Calculated properties

When monoclinic H₂CoO₂ in Cm is calculated with PBEsol, the calculated band gap is 0.00 eV.